Simulation summary

| compound | symmetry | case | functional | result |
|---|---|---|---|---|
| barium calcium titanium oxide (BaCaTi₂O₆) | Pmm2, no. 25 | +2.4% biaxial strain parallel to (100) | hybrid DFT (HSE06) | longest Ca bond length in the first coordination shell 3.002 angstrom |
| calcium vanadium oxide (Ca₂V₃O₈) | C2/m, no. 12 | +0.75% biaxial strain parallel to (001) | hybrid DFT (HSE06) | longest Ca bond length in the first coordination shell 2.441 angstrom; out-of-plane strain normal to (001) -0.689 % |